BLYP run on Li₂MgZnAs₂ [P4̄m2] finished: lowest optical phonon at the zone centre (negative if imaginary) = 105.6 cm⁻¹
r2SCAN meta-GGA run on In₂AlSb₃ [Cmc2₁] finished: lowest optical phonon at the zone centre (negative if imaginary) = 36.33 cm⁻¹, mean lattice thermal conductivity at 300 K = 11.42 W/(m K), mean lattice thermal conductivity at 300 K with a single isotope of each element = 11.48 W/(m K)